DFT results

[r2SCAN+rVV10] tetragonal In2Mg in P4/nmm: net magnetization = 0.0 μ_B/atom
[HSE06] rhombohedral Sn2CaN2 in R-3m: calculated band gap = 2.1 eV